We ran r²SCAN on an O atom (bonded to 3 In; 3.32 Å from the defect) at interstitial H (charge -1; as H on metal; nearest metals Ga at 1.6 Å, In at 2.9 Å, Zn at 2.9 Å, In at 3.1 Å and Zn at 3.1 Å) in low-density amorphous InGaZnO$_{4}$ (4.75 g/cm³) (remark: such values missed their lab check; a learned potential made the glass; the structure isn't a minimum in HSE06; usually not the lowest form at this charge; includes a lasting rearrangement of the glass) and found that its NQCC C_Q for ¹⁷O is 2.88 MHz and its electric-field-gradient (EFG) asymmetry η is 0.78.